* MgV2Rh4Pd5 (P4/mmm): r2SCAN meta-GGA energy above competing phases 35 meV/atom, states at Fermi level 0.85 per eV per atom
* CuO4Tl2 (#64): r2SCAN meta-GGA energy above competing phases 101 meV/atom, states at Fermi level 0.02 per eV per atom